Computed values

formula	symmetry	system	functional	remark	result
gas-phase DEA channel Y(NCO)3 + e⁻ → Y(NCO)2 + NCO⁻	-	-	ωB97M-V//ωB97X-D3(BJ)	not checked against measurements	thermodynamic threshold (T = 0 K) 1.84 eV
InAs	F-43m	[111] tensile test at a constant confining pressure of 4 GPa, other stresses relaxed, stress and strain measured from the hydrostatically compressed state	r²SCAN	-	relative change in volume ΔV/V0 under 15% tensile strain 8.2 %; relative change in volume ΔV/V0 under 17.5% tensile strain 9.8 %; relative change in volume ΔV/V0 under 20% tensile strain 12.0 %; relative change in volume ΔV/V0 under 21.4% tensile strain 13.2 %; relative change in volume ΔV/V0 under 22.5% tensile strain 14.3 %; relative change in volume ΔV/V0 under 23.8% tensile strain 15.4 %
c-BN	-	Cu replacing B, charge -1, spin 1/2, about Cs symmetry, nucleus: N with 3 B at 1.49 to 1.51 Å and 1 Cu at 1.82 Å, 1.82 Å from the atom with the most spin	HSE06	-	atomic p spin population ρp (PAW sphere) 0.044 electrons
Ru(PF3)5* dissociation into Ru(PF3)4* and PF3* on H-precovered Ru(0001) (7.5 H/nm²)	-	A = 1.59 nm²	optB88-vdW//rev-vdW-DF2	the same calculation in rev-vdW-DF2 missed its lab check on clean surfaces' barriers; the barrier may be too high, as the path starts above the reactants' lowest state; no saddle was found on the path	energy barrier of the proposed pathway from the adsorbed reactant 1.09 eV; E_max of the proposed path vs. gas-phase reactant 0.27 eV
As_Si substitutional defect at the coincidence-site interface of tetragonal-phase MoSi2(110) and N-terminated WC-structured TaN(0001)	-	area per solute 0.71 nm², supercell with 4:9 surface cells, rotation angle 0.1°, in-plane strains in TaN of 2.8% and 2.5%	RPBE	not checked against measurements; an idealized interface, with no sites tried inside the TaN	segregation energy at the most stable site, relative to a substitutional site in bulk MoSi2 (negative = favorable segregation) -0.77 eV
first transition state in the aqueous oxidation of the Si-Si bond of SiF3-SiH3 (a cluster model of silicon) by H2O2 with NH3	-	3 further explicit waters, etchant at 1 mol/L, its parts already together, multistep oxidation; at this point: Si-O forms	B3LYP-D4/C-PCM	-	distance between the central Si and the leaving Si 2.339 angstrom; unsigned wavenumber of the imaginary mode 105 cm^-1; forming Si–O bond distance 2.263 angstrom; ∠(forming bond, bond to LG) 80 °
amorphous In-Ga-O with In:Ga = 3:1	-	In atom (bonded to 5 O at 2.12 to 2.20 Å), quenched structure 5, no defects	HSE06 on r²SCAN geometries	such values missed their lab check, which had only other elements; a learned potential made the glass	¹¹⁵In quadrupole coupling C_Q (eQV_zz/h) 263 MHz
O vacancy in amorphous In–Si–O with a cation ratio In:Si of 5:1	-	mean over sites, Fermi level at the conduction band minimum, against ½O2	DD-PBE0	a learned potential made the glass; not checked against measurements	defect formation energy E^f[X^q] for q = +2 3.51 eV
theta-Al2O3	-	Hf incorporated on the Al sublattice (Hf_Al), charge 0, spin 1/2, on the Al site with 6 O at a mean 1.93 Å, about Cs symmetry, nucleus: O with 3 Al at 1.75 to 1.88 Å, 3.43 Å from the atom with the most spin	PBEsol on HSE06 geometries	-	¹⁷O hyperfine coupling (Axx + Ayy + Azz)/3 -37.5 MHz; ¹⁷O anisotropic HFCC A_aniso (A∥ = A_iso + 2A_aniso) -2.60 MHz; ¹⁷O quadrupole coupling constant 2.70 MHz; N↑ − N↓ in the atom's Voronoi cell 0.042 electrons
monoclinic HfO2	-	Ta–H defect pair (Ta_Hf–H_i), net spin moment: 0 μB for charge +2, 1 μB for charge +1, metastable defect configuration for charge +1	HISS	one charge is never the lowest (negative U); the pair isn't bound at some charges; this method missed its lab check	E(+/2+) - E_VBM 4.87 eV; E_CBM - E(+/2+) 1.70 eV
reactant complex of the gas-phase oxidative addition Ru(tmm)(CO)2 + H2S → RuH(tmm)(SH)(CO)2	-	singlet; tmm: trimethylenemethane	PW6B95-D3(BJ)//ωB97X-D3(BJ)	not checked against measurements	enthalpy minus the summed enthalpies of the isolated reactants, all at 298 K -100.0 kJ mol⁻¹
a bilayer of boron phosphide on MoSSe (S-Mo-Se from the bottom) in AbA Cb stacking	-	sites lettered from the bottom, anions in capitals, strained to a common lattice	r²SCAN+rVV10	not checked against measurements	Ev(K) vs. top-surface vacuum level -5.199 eV; contribution of layer 1 from the bottom to the valence band maximum 70 %; contribution of layer 2 from the bottom to the valence band maximum 30 %; CBM energy at the K point referenced to the top-surface vacuum level -4.277 eV; fraction of the CBM state localized on layer 1 from the bottom 4 %; fraction of the CBM state localized on layer 2 from the bottom 96 %
amorphous phase of InGaZnO4	-	reaction Zn-O + HCl → Zn-Cl + H-O of one molecule with one Zn-O bond, one site picked for a low TS, d(Zn–O) = 1.92 Å, CN(attacked Zn) = 4 O, CN(leaving O) = 2 Ga + 1 Zn, angles to the bond at O = 122°, 123°	rev-vdW-DF2 on r²SCAN+rVV10 geometries	the same calculation in r2SCAN+rVV10 missed its lab check on reaction energies; a learned potential made the glass; other bonds change too; the search is unsure in glasses with a metal; the molecule falls apart with no barrier; the attacked bond doesn't fully break; the energy may include a settling of the glass	net reaction energy E_rxn (reference: molecule in vacuum and empty glass matrix, negative values favorable) -0.14 eV
single Al atom adsorbed at the B step edge (triangular microfacet) of Os(0001)	-	-	r²SCAN+rVV10	this method missed its lab check on metal adatoms	step-foot adsorption energy, E_ads = E(slab+atom) − E(slab) − E(atom) -5.184 eV
amorphous Ga-Zn oxide (Ga:Zn = 1:2)	-	O atom (bonded to 2 Ga and 2 Zn; 3.40 Å from the defect) at interstitial H (charge +1; as a hydroxyl; nearest metals Ga at 2.5 Å, Zn at 2.6 Å, Zn at 2.7 Å, Ga at 2.8 Å and Zn at 3.0 Å)	r²SCAN	such values missed their lab check; a learned potential made the glass; includes a lasting rearrangement of the glass	C_Q(¹⁷O) 3.15 MHz; quadrupolar asymmetry parameter ηQ 0.72
SiH2I2(ads) → SiHI2(ads) + H(ads) on Me-amd-precovered (3.2 nm⁻²) Co/Si-terminated CoSi(100)	-	1.56 nm² cell, Me-amd: N,N'-dimethylacetamidinate	optB88-vdW//rev-vdW-DF2	the same calculation in rev-vdW-DF2 missed its lab check on clean surfaces' barriers; the layer has a lower arrangement that the search missed; the barrier may be too low, as DFT didn't follow the whole path; it binds differently on the clean surface; the clean surface's cell may differ in width; the clean surface's value is doubtful	transition-state energy relative to that on the clean surface, both referenced to the gas phase 1.86 eV
clean Ta(110)	-	Cl atom (in AlCl2; bonded to Al, and to Ta of the surface) of the adsorbed product of the step AlCl3 → AlCl2* + Cl*, adsorbed at a surface density of 0.81 × 10¹⁴ per cm²	RPBE ΔSCF on r²SCAN+rVV10 geometries	its lab check passed, but had no case like this; the product may have lower forms	Cl 2p3/2 BE (vs. EF, one-point calibration to experiment) 198.99 eV
gaseous SiF2(OMe)	-	name: difluoro(methoxo)silicon	binary-encounter-Bethe (BEB) theory on G0W0 levels//ωB97X-D3(BJ)	this method missed its lab check	maximum total ionisation cross section by electron impact 9.23 Å²
amorphous GeSe2	-	reaction Se-Se + HBr → Se-Br + H-Se of one molecule with one Se-Se bond, at one 2.36 Å bond picked as typical, with the attacked Se bonded to 1 Ge and 1 Se, and the leaving Se to 1 Se and 1 Ge at an angle of 101° to the bond	transition-state theory on r²SCAN+rVV10	not checked against measurements; a learned potential made the glass; other bonds change too; no tunnelling or back reaction	decadic logarithm of the kinetic prefactor in s⁻¹ with the zero-point vibrational term at 900 °C 11.9
a-InGaZnO (In:Ga:Zn = 1:1:4)	-	Zn atom (bonded to 4 O; 3.70 Å from the defect) at an O vacancy holding two H (charge +2; as one H on metal and a hydroxyl; the missing O was bonded to 1 In, 1 Ga and 2 Zn; nearest metals Ga at 1.9 Å, Zn at 2.0 Å, In at 2.6 Å, Ga at 3.3 Å and Zn at 3.5 Å)	LAK on r²SCAN geometries	such values missed their lab check; a learned potential made the glass; the structure isn't a minimum in HSE06	⁶⁷Zn NMR quadrupolar coupling parameter C_Q 36.7 MHz
5-atom niobium cluster on the bare (001) face of β-Mo2N	-	lowest-energy structure found, unreacted with the surface	r²SCAN+rVV10	this method missed its lab check; the slab's magnetism may be an artefact	average adatom–adatom binding energy per atom of the cluster, isolated-adatom reference (positive = attractive) 0.84 eV; adatom detachment energy (one atom, final state an isolated adatom) 0.88 eV; E_form per atom (vs. bulk metal) 0.83 eV; Eb = (E_slab + n E_atom − E_cluster/slab)/n 5.93 eV
AlN	-	Ti–H defect pair (Ti_Al–H_i), total magnetic moment 0 μB for q = 0 and 1 μB for q = -1	HSE06	-	E(−/0) - E_VBM 4.15 eV; E_CBM - E(−/0) 1.45 eV
clean Cu(111)	-	surface Cu atom (bonded to 9 Cu, and to C of the adsorbate; 0.2 Å above the adsorbate-free surface's top heavy atom; one of 2 alike) beside the adsorbed product of the step W(CO)6 → W(CO)5* + CO*, adsorbed at a surface density of 1.14 × 10¹⁴ per cm²	r²SCAN+rVV10	the product may have lower forms	minimum Cu–Cu bond length 2.49 angstrom; longest Cu-Cu bond distance 2.62 angstrom; Cu(surface)-C(adsorbate) bond distance 2.45 angstrom
interstitial H in amorphous In-Ga-Zn-O with an In:Ga:Zn atomic ratio of 1:2:1	-	171-atom model no. 3, EF = E_CBM, chemical potential from ½H2	DD-PBE0	a learned potential made the glass; not checked against measurements	defect formation energy at the lowest-energy site (q = -1, OH beside two trapped electrons) 0.01 eV
bare TiC(100)	-	ordered monolayer of the amine C12H27N (R-NH2 → RNH2*, R = dodecyl), 5.36 molecules per nm², 1 per cell	optB88-vdW on rev-vdW-DF2 geometries	not checked against measurements; noisy by about 0.05 eV	bare-surface work function Φ0 4.69 eV
interstitial O near SiO2 on the (0001) and (000-1) faces of 4H-SiC	-	2.0 Å into the amorphous SiO2 from interface 2, the C face, (000-1), of 4H-SiC against SiO2, bonded to 1 O + 1 Si at charge 0, bonded to 2 Si at charge -2	TASK	one site in one model; its rebonding leaves an atom further out short of a bond; its depth differs with its charge; the same calculation in HSE06 missed its lab check	defect level (0/-1) above EV of 4H-SiC 0.23 eV
excess hydrogen atom in a-Ru70Ta30	-	averaged over the simulated samples, no tunneling contribution	RPBE + harmonic transition-state theory on rescaled r²SCAN geometries and vibrations	the same calculation in r2SCAN missed its lab check on diffusion barriers; for H in metallic glasses such barriers are mostly above the measured ones; a learned potential made the glass; may be off by several orders of magnitude	log10 diff. coeff. (m²/s) at 25 °C -16.0; log10 diff. coeff. (m²/s) at 100 °C -14.1; log10 diff. coeff. (m²/s) at 400 °C -10.8
GaP	F-43m	Ni_i at the P core of the perfect 60° dislocation, Burgers vector 1/2⟨110⟩, line along ⟨110⟩, glide plane (111), core structure: glide set, with a 5/7 ring and a single period, one defect per 15.4 Å of line	HSE06 on r²SCAN geometries	not checked against measurements	stable q (core site, EF − EV = Eg/2) 0.00 e; lowest-formation-energy charge state in the bulk crystal, EF at midgap 0.00 e; (+2/0) transition level above the bulk valence band maximum for the defect at the dislocation core 0.84 eV; +1/0 charge-state transition energy in the bulk crystal, away from the dislocation, referenced to the bulk valence band edge 0.70 eV
the reaction CH2CHCH* + O* → CHCHCH* + OH* on Pt(111)	-	-	RPBE//rev-vdW-DF2	-	ETS − EIS, with the reactants adsorbed separately as the initial state 1.22 eV
WC	P-6m2	Pt diffusion via vacancies, substitutional on the W site, paired with V_W	RPBE on r²SCAN geometries	not checked against measurements; activation energies built on it missed their lab check	barrier to migration parallel to the (001) plane 3.98 eV; upper bound on the barrier to 3D long-range migration, Em 4.33 eV; maximum saddle-point energy of the dopant-moving jumps, with the lowest dopant–vacancy pair as zero 3.44 eV
β-Si3N4(0001) with 6.0 NH2 and 6.0 NH per nm²	-	reaction N-SiH3* + N2H4 → N-SiH2(NHNH2)* + H2 (co-reactant's ligand exchange; following N-H* + SiH3(NiPr2) → N-SiH3* + HNiPr2; the grafted Si is bonded to one NH of the surface), 1.50 nm² cell	rev-vdW-DF2//r²SCAN+rVV10	r2SCAN+rVV10 missed its lab check on barriers; a higher saddle may lie on the way; the saddle covers only a later part of the step	intrinsic activation energy (adsorbed state to transition state) 1.29 eV; ETS relative to the separated reactants 0.88 eV
the reaction Ti(N(CH3)2)2Cl2* → Ti(CH3NCH2)(N(CH3)2)Cl2* + H* on Si-terminated C54-TiSi2(111) precovered with 7.3 CH3 per nm²	-	1.36 nm² cell	r²SCAN+rVV10//rev-vdW-DF2	the same calculation in rev-vdW-DF2 missed its lab check on clean surfaces' barriers; the surface itself rearranges; the layer rearranges into a lower form than its reference; an adsorbed state may be short-lived; the layer has a lower arrangement that the search missed; counts from the reactant's rearranged layer; may include a further rebuilding of the surface	energy barrier for the surface reaction from the adsorbed initial state 1.64 eV